Simulation summary

Within GLLB-SC, YAl3O6 (R3) (+2.4% uniaxial strain along [0001], other dimensions held) is found to have a CBM effective mass of 0.45 m_0.

ordered Hg0.25Cd0.75S (P3m1, No. 156) was studied in PBE+D3(BJ), where its CBM effective mass equals 0.08 m_0.